DFT results

scalar-relativistic r2SCAN predicts that an isolated system of one neutral argon atom and one neutral iodine atom (lowest electronic state found, spin-unrestricted) has a net unpaired electron count at an internuclear distance of 2.2 Å of 1, a net unpaired electron count at an internuclear distance of 2.4 Å of 1, a net unpaired electron count at an internuclear distance of 2.6 Å of 1, a net unpaired electron count at an internuclear distance of 2.8 Å of 1, a net unpaired electron count at an internuclear distance of 3 Å of 1 and a net unpaired electron count at an internuclear distance of 3.25 Å of 1.
scalar-relativistic r2SCAN gives an isolated system of one neutral sulfur atom and one neutral lutetium atom (lowest electronic state found, spin-unrestricted) a net unpaired electron count at an internuclear distance of 0.6 Å of 1, a net unpaired electron count at an internuclear distance of 0.7 Å of 1, a net unpaired electron count at an internuclear distance of 0.8 Å of 1, a net unpaired electron count at an internuclear distance of 0.9 Å of 3, a net unpaired electron count at an internuclear distance of 1 Å of 3 and a net unpaired electron count at an internuclear distance of 1.1 Å of 3.
scalar-relativistic r2SCAN gives an isolated system of one neutral lithium atom and one neutral oxygen atom (lowest electronic state found, spin-unrestricted) a net unpaired electron count at an internuclear distance of 1.2 Å of 1 and a net unpaired electron count at an internuclear distance of 1.3 Å of 1.
scalar-relativistic r2SCAN predicts that an isolated system of one neutral strontium atom and one neutral indium atom (lowest electronic state found, spin-unrestricted) has a net unpaired electron count at an internuclear distance of 0.3 Å of 1, a net unpaired electron count at an internuclear distance of 0.35 Å of 3, a net unpaired electron count at an internuclear distance of 0.4 Å of 3, a net unpaired electron count at an internuclear distance of 0.45 Å of 5, a net unpaired electron count at an internuclear distance of 0.5 Å of 3 and a net unpaired electron count at an internuclear distance of 0.6 Å of 5.
scalar-relativistic Hartree-Fock predicts that an isolated system of one neutral boron atom and one neutral carbon atom (lowest electronic state found, spin-unrestricted) (remark: unlike r2SCAN's) has a net unpaired electron count at an internuclear distance of 0.9 Å of 3.
scalar-relativistic CCSD(T) predicts that an isolated pair of neutral Zr and Lu atoms (lowest electronic state found, spin-unrestricted) (remark: unlike r2SCAN's) has a net unpaired electron count at an internuclear distance of 1.6 Å of 1 and a net unpaired electron count at an internuclear distance of 2.4 Å of 1.
scalar-relativistic r2SCAN predicts that an isolated system of one neutral zirconium atom and one neutral osmium atom (lowest electronic state found, spin-unrestricted) (remark: spin-contaminated, so the true ground state's may differ) has a net unpaired electron count at an internuclear distance of 0.8 Å of 0.00.
scalar-relativistic r2SCAN gives an isolated system of one neutral rhodium atom and one neutral rhenium atom (lowest electronic state found, spin-unrestricted) (remark: spin-contaminated, so the true ground state's may differ) a net unpaired electron count at an internuclear distance of 0.8 Å of 4, a net unpaired electron count at an internuclear distance of 2 Å of 4 and a net unpaired electron count at an internuclear distance of 2.2 Å of 4.
scalar-relativistic r2SCAN gives an isolated pair of neutral Cu and Rb atoms (lowest electronic state found, spin-unrestricted) a net unpaired electron count at an internuclear distance of 1.2 Å of 0.00, a net unpaired electron count at an internuclear distance of 1.3 Å of 0.00, a net unpaired electron count at an internuclear distance of 1.4 Å of 0.00, a net unpaired electron count at an internuclear distance of 1.5 Å of 0.00, a net unpaired electron count at an internuclear distance of 1.6 Å of 0.00 and a net unpaired electron count at an internuclear distance of 1.8 Å of 0.00.
scalar-relativistic CCSD(T) gives an isolated pair of neutral Be and Na atoms (lowest electronic state found, spin-unrestricted) (remark: unlike r2SCAN's) a net unpaired electron count at an internuclear distance of 0.125 Å of 1 and a net unpaired electron count at an internuclear distance of 0.15 Å of 1.
scalar-relativistic r2SCAN gives an isolated system of one neutral neon atom and one neutral antimony atom (lowest electronic state found, spin-unrestricted) a net unpaired electron count at an internuclear distance of 1.1 Å of 1, a net unpaired electron count at an internuclear distance of 1.2 Å of 1, a net unpaired electron count at an internuclear distance of 1.3 Å of 1, a net unpaired electron count at an internuclear distance of 1.4 Å of 1, a net unpaired electron count at an internuclear distance of 1.5 Å of 1 and a net unpaired electron count at an internuclear distance of 1.6 Å of 1.
scalar-relativistic r2SCAN gives an isolated system of one neutral sodium atom and one neutral iron atom (lowest electronic state found, spin-unrestricted) a net unpaired electron count at an internuclear distance of 0.45 Å of 1, a net unpaired electron count at an internuclear distance of 0.5 Å of 1, a net unpaired electron count at an internuclear distance of 0.6 Å of 1, a net unpaired electron count at an internuclear distance of 0.7 Å of 1, a net unpaired electron count at an internuclear distance of 0.8 Å of 1 and a net unpaired electron count at an internuclear distance of 0.9 Å of 1.
scalar-relativistic r2SCAN predicts that an isolated system of one neutral hydrogen atom and one neutral arsenic atom (lowest electronic state found, spin-unrestricted) has a net unpaired electron count at an internuclear distance of 0.6 Å of 2, a net unpaired electron count at an internuclear distance of 0.7 Å of 2, a net unpaired electron count at an internuclear distance of 0.8 Å of 2, a net unpaired electron count at an internuclear distance of 0.9 Å of 2, a net unpaired electron count at an internuclear distance of 1 Å of 2 and a net unpaired electron count at an internuclear distance of 1.1 Å of 2.
scalar-relativistic CCSD(T) predicts that an isolated system of one neutral phosphorus atom and one neutral iron atom (lowest electronic state found, spin-unrestricted) (remark: unlike r2SCAN's) has a net unpaired electron count at an internuclear distance of 0.5 Å of 1, a net unpaired electron count at an internuclear distance of 1.2 Å of 1 and a net unpaired electron count at an internuclear distance of 1.8 Å of 3.
scalar-relativistic MP2 predicts that an isolated system of one neutral boron atom and one neutral technetium atom (lowest electronic state found, spin-unrestricted) (remark: unlike r2SCAN's) has a net unpaired electron count at an internuclear distance of 0.9 Å of 0.00.
scalar-relativistic r2SCAN gives an isolated pair of neutral Ru and Cs atoms (lowest electronic state found, spin-unrestricted) a net unpaired electron count at an internuclear distance of 0.8 Å of 1, a net unpaired electron count at an internuclear distance of 0.9 Å of 1, a net unpaired electron count at an internuclear distance of 1 Å of 1, a net unpaired electron count at an internuclear distance of 1.1 Å of 1, a net unpaired electron count at an internuclear distance of 1.2 Å of 1 and a net unpaired electron count at an internuclear distance of 1.3 Å of 1.
scalar-relativistic r2SCAN predicts that an isolated system of one neutral helium atom and one neutral oxygen atom (lowest electronic state found, spin-unrestricted) has a net unpaired electron count at an internuclear distance of 0.25 Å of 0.00, a net unpaired electron count at an internuclear distance of 0.3 Å of 0.00, a net unpaired electron count at an internuclear distance of 0.35 Å of 0.00, a net unpaired electron count at an internuclear distance of 0.4 Å of 0.00, a net unpaired electron count at an internuclear distance of 0.45 Å of 0.00 and a net unpaired electron count at an internuclear distance of 0.5 Å of 0.00.
scalar-relativistic r2SCAN gives an isolated system of one neutral titanium atom and one neutral copper atom (lowest electronic state found, spin-unrestricted) a net unpaired electron count at an internuclear distance of 0.2 Å of 3, a net unpaired electron count at an internuclear distance of 0.25 Å of 3, a net unpaired electron count at an internuclear distance of 0.3 Å of 3, a net unpaired electron count at an internuclear distance of 0.35 Å of 1, a net unpaired electron count at an internuclear distance of 0.4 Å of 1 and a net unpaired electron count at an internuclear distance of 0.45 Å of 1.
scalar-relativistic LDA gives an isolated system of one neutral palladium atom and one neutral antimony atom (lowest electronic state found, spin-unrestricted) (remark: unlike r2SCAN's) a net unpaired electron count at an internuclear distance of 2.4 Å of 1.
scalar-relativistic r2SCAN predicts that an isolated system of one neutral rhodium atom and one neutral lutetium atom (lowest electronic state found, spin-unrestricted) has a net unpaired electron count at an internuclear distance of 0.8 Å of 2, a net unpaired electron count at an internuclear distance of 1 Å of 0.00, a net unpaired electron count at an internuclear distance of 1.6 Å of 0.00, a net unpaired electron count at an internuclear distance of 1.8 Å of 0.00 and a net unpaired electron count at an internuclear distance of 2 Å of 0.00.
scalar-relativistic r2SCAN gives an isolated system of one neutral gallium atom and one neutral bismuth atom (lowest electronic state found, spin-unrestricted) a net unpaired electron count at an internuclear distance of 1.1 Å of 0.00, a net unpaired electron count at an internuclear distance of 1.2 Å of 0.00, a net unpaired electron count at an internuclear distance of 1.3 Å of 0.00, a net unpaired electron count at an internuclear distance of 1.4 Å of 0.00, a net unpaired electron count at an internuclear distance of 1.5 Å of 0.00 and a net unpaired electron count at an internuclear distance of 1.6 Å of 0.00.
scalar-relativistic r2SCAN gives an isolated system of one neutral copper atom and one neutral yttrium atom (lowest electronic state found, spin-unrestricted) a net unpaired electron count at an internuclear distance of 2 Å of 2.
scalar-relativistic r2SCAN predicts that an isolated system of one neutral zinc atom and one neutral germanium atom (lowest electronic state found, spin-unrestricted) has a net unpaired electron count at an internuclear distance of 1.2 Å of 2, a net unpaired electron count at an internuclear distance of 1.3 Å of 2, a net unpaired electron count at an internuclear distance of 1.4 Å of 2, a net unpaired electron count at an internuclear distance of 1.5 Å of 2, a net unpaired electron count at an internuclear distance of 1.6 Å of 2 and a net unpaired electron count at an internuclear distance of 1.8 Å of 2.
scalar-relativistic r2SCAN predicts that an isolated pair of neutral F and Br atoms (lowest electronic state found, spin-unrestricted) has a net unpaired electron count at an internuclear distance of 0.15 Å of 2, a net unpaired electron count at an internuclear distance of 0.2 Å of 2, a net unpaired electron count at an internuclear distance of 0.25 Å of 0.00, a net unpaired electron count at an internuclear distance of 0.3 Å of 0.00, a net unpaired electron count at an internuclear distance of 0.35 Å of 0.00 and a net unpaired electron count at an internuclear distance of 0.4 Å of 0.00.